First-principles data

hcp Hf (P63/mmc) / PBEsol / unit cell dimension a 3.157 Å / c-axis lattice parameter 4.989 Å / theoretical density 13.77 g/cm³ / average distance from each atom to its closest neighbor 3.089 Å / minimum interatomic distance 3.089 Å; vs observed: a = 3.2, c = 5.08 Å (hcp), density 13.3 g/cm³ (hcp, 298 K)
AlAgSe2 (I212121), mercury incorporated on the silver sublattice (HgAg), -1.5% (100) epitaxial strain, dopant fraction 1/8 / PBE+D3(BJ) (remark: doubtful: it includes the strain energy of another functional's geometry) / substitution energy E_sub 0.98 eV
Hf2Y2O7 (C2/m) / r²SCAN / volume per atom 16.2 Å³ per atom
GaZr2 (I4/mcm), germanium incorporated on the gallium sublattice (GeGa), doped with 25% germanium / PBE / density of states N(E) averaged over approximately EF ± 0.4 eV 0.903 states/eV per atom
GeSn7 (P-43m), neutral tin vacancy defect (VSn) (next to 1 Ge and 3 Sn), 32-atom cell, Sn-rich growth conditions / RPBE (remark: doubtful: it includes the strain energy of another functional's geometry) / formation energy 1.54 eV
In3Sc2YN6 (Cm), neutral antisite yttrium on the scandium sublattice (YSc) (site 1 of 2), calculated in a cell of 24 atoms / HSE06+D3(BJ) / theoretical largest eigenvalue gap in the neighborhood of the Fermi level 2.571 eV / theoretical energy separation between the highest filled and lowest empty states 2.571 eV
Co3Cu3Al2 (R-3m) / SevenNet-l3i5 (machine-learned potential) / volume per atom 11.8 Å³ per atom
Ga3Al2As2Sb3 (Cm), neutral Al vacancy (next to 3 As and 1 Sb), 30-atom cell / PBE / theoretical energy separation between the highest filled and lowest empty states 0.000 eV